{"formula": "Ge3 Rh1 Sr1(100) surface", "sg": "I4mm", "case": "d_slab = 4.4 Å", "xc": "r2SCAN+SOC", "remark": "doubtful: it includes the strain energy of another functional's geometry", "surface formation energy [J/m²]": 0.92}